## Si dangling bond with threefold C back-bonding near the nitrided SiO2/4H-SiC interfaces on the polar c-plane faces, 0.7 Å into the 4H-SiC from interface 1, the Si face, (0001), of 4H-SiC against nitrided SiO2, total charge 0, reaction: Si• + HF → Si-F + H
r2SCAN+rVV10 results
remark: one path at one site in one model; the products have a lower arrangement; not checked against measurements
EFS relative to neutral DB + HF(g): -0.31 eV

## threefold-coordinated Si atom with one dangling bond and three Si neighbours, near the interface between Al2O3 and Si(001), 0.9 Å into the Si from interface 1, the upper (001) face of Si against Al2O3, total charge 0, reaction: Si• + HF → Si-F + H
LC-ωPBE results
remark: one path at one site in one model; the released atom ends up bonded, not free; not checked against measurements
EFS relative to neutral DB + HF(g): 0.02 eV
reaction energy ΔEr with non-interacting reactants and non-interacting products: 0.48 eV

## a Ga dangling bond (backed by three N) near the interface of SiO2 on the polar faces of Al0.25Ga0.75N, 0.6 Å into the Al0.25Ga0.75N from interface 1, the metal face, (0001), of Al0.25Ga0.75N against SiO2, total charge 0, reaction: among the atoms of Ga• + HF, a step that breaks O-H and forms O-H
HISS results
remark: one path at one site in one model; not checked against measurements
EFS relative to neutral DB + HF(g): -0.63 eV
reaction energy ΔEr with non-interacting reactants and non-interacting products: 0.47 eV

## Ga dangling bond (back-bonds to two As and one O) near Al2O3 on In0.5Ga0.5As(001) with a cation-terminated surface, 0.5 Å into the In0.5Ga0.5As from interface 2, the lower cation-terminated (001) face of In0.5Ga0.5As against Al2O3, total charge 0, reaction: among the atoms of Ga• + HF, a step that breaks In-As, In-F, Al-O and O-H and forms Ga-F, In-H and Al-F
HISS results
remark: one path at one site in one model; the products have a lower arrangement; not checked against measurements
EFS relative to neutral DB + HF(g): -0.03 eV

## Ge dangling bond with two Ge and one O back bonds near the Ge(001)/SiO2 interface, 0.6 Å into the Ge from interface 1, total charge 0, reaction: Ge• + HF → Ge-F + H
HSE results
remark: one path at one site in one model; the released atom ends up bonded, not free; not checked against measurements
EFS relative to neutral DB + HF(g): 0.52 eV
reaction energy ΔEr with non-interacting reactants and non-interacting products: 1.07 eV

## N3≡Si• dangling bond near the Si3N4/GaN polar-face interfaces, 5.1 Å into the amorphous Si3N4 from interface 2, the N face, (000-1), of GaN against Si3N4, total charge 0, reaction: Si• + HF → Si-F + H
LC-ωPBE results
remark: one path at one site in one model; not checked against measurements
EFS relative to neutral DB + HF(g): -0.51 eV
reaction energy ΔEr with non-interacting reactants and non-interacting products: -0.72 eV

## Si dangling bond with two Si and one O back bonds near the Si(001)/HfO2 interface, 0.4 Å into the Si from interface 1, the upper (001) face of Si against HfO2, total charge 0, reaction: Si• + HF → Si-F + H
r²SCAN results
remark: one path at one site in one model; the released atom ends up bonded, not free; an end point may not be fully relaxed; not checked against measurements
EFS relative to neutral DB + HF(g): -1.16 eV
reaction energy ΔEr with non-interacting reactants and non-interacting products: -0.24 eV